Simulation summary

According to r²SCAN, a (0001) slab of rhombohedral RuRh2Ba3O9 (#160) (top layer half a layer of Rh, then Ba) has an electron work function of 4.44 eV.
At the r2SCAN with HSE06 band edges level, the As vacancy (V_As) in tetragonal ZnBeGe2As4 (#121) (in the growth that favours it most) (remark: further charges may be stable) shows a formation energy for EF in the middle of the band gap of 1.95 eV.
According to r²SCAN, a (110) slab of cubic Sc2FeS4 (#227) (top layer half a layer of ScS2, then FeScS2) has an outward relaxation of surface S atoms relative to the slab center of -0.06 angstrom and an outward relaxation of surface Sc atoms relative to the slab center of -0.54 angstrom.
At the r2SCAN with HSE06 band edges level, Ta on Lu's site in LuTaO4 (I41/a) (in the growth that favours it most) (remark: further charges may be stable) shows a formation energy for EF in the middle of the band gap of -1.38 eV.
At the r²SCAN level, the neutral O vacancy (V_O) in sodalite-type tetracalcium trialuminate (site 2a at 0 0 0, O-rich) shows a ΔEf without atomic relaxation of 6.43 eV and a net magnetic moment change Δμ of 0.0 μB.
According to r2SCAN with HSE06 band edges, Li at the Sr position (Li_Sr) in α-strontium orthophosphate (site 6c at 0 0 0.21, in the growth that favours it most) (remark: further charges may be stable) has a formation energy for EF in the middle of the band gap of -0.80 eV.
According to r2SCAN+rVV10, a (001) slab of monoclinic Na(CH4ON2)Cl·H2O (#5) (top layer H2Cl, then N, from the bulk band edges) has an IP of 6.76 eV.
According to r²SCAN, a complex of the Al vacancy and Zn at the Al position (V_Al–Zn_Al) in α-aluminum oxide (#167) (remark: Zn_Al–v_Al can rearrange into a lower defect) has a (−/2−) CTL above the VBM of 1.16 eV and a (2−/3−) CTL above the VBM of 1.35 eV.
According to r²SCAN, the neutral Si vacancy (V_Si) in triclinic Sr3Si2B6O16 (#2) (Si-rich) has a net magnetic moment change Δμ of 0.0 μB.
According to r²SCAN, the random-alloy phase of Fe0.767Co0.233Al (#221) has a mean atomic volume of 12.1 Å³/atom.
According to r²SCAN, the (001) surface of Pd3Pt2Ag (P4/mmm) (ending in Pd over Pt, Pd and Pt and, on the other side, ending in Ag over Pd) has a γ_avg of 1.42 J/m^2 and a mean tensile surface stress averaged over in-plane directions of 1.4 N/m.
At the r²SCAN level, a (001) slab of ZrSi2-type titanium digermanide (top layer half a layer of TiGe2, then TiGe2) shows a specific surface energy of 1.19 J/m^2.
At the r2SCAN+rVV10 with HSE06 band edges level, In at the Cd position (In_Cd) in tetragonal ordered Cd0.5Zn0.5Se (#122) shows a (+/0) CTL above the VBM of 1.88 eV and a (+/0) CTL below the CBM of 0.02 eV.
At the r²SCAN level, a (101) slab of tetragonal BiInPd2Ti2 (#122) (top layer TiBi, then Pd and TiIn, from the bulk band edges) shows an electron affinity χ of 3.76 eV.
At the r2SCAN+rVV10 level, a (010) slab of orthorhombic CdTmCsTe3 (#63) (top layer half a layer of Cs, then 2 Te) (remark: 4f levels left out) shows an azimuthally averaged tensile surface stress of 0.0 N/m.
According to r2SCAN+rVV10, a (100) slab of orthorhombic AgTlTe (#62) (top layer Tl, then Ag) has an azimuthally averaged tensile surface stress of 0.5 N/m.